Simulation summary

Hf$_{4}$ZrS$_{5}$Se$_{5}$ (space group Cm), bismuth atom occupying a selenium lattice site ($\mathrm{Bi_{Se}}$) (site 5 of 5), sublattice concentration 1/10 | vdW-DF-C09 (remark: doubtful: it includes the strain energy of another functional's geometry) | energy of substitution: 2.65 eV